Within rVV10, the barium bismuth fluoride BaBi2F12 (P-1) is found to have a Hill-averaged shear modulus GH of 14.81 GPa, a Young's modulus E in the Hill approximation of 37.35 GPa and a Poisson's ratio (Voigt–Reuss–Hill average) of 0.262.
Within r²SCAN+SOC, Ti(Nb) (next to 12 Nb, 1 Pd and 1 W) in Nb-W-Pd compound Nb6WPd (I4/mmm) (substitution level 1/24) is found to have a density of states N(E) averaged over approximately EF ± 0.4 eV of 0.813 states/eV per atom.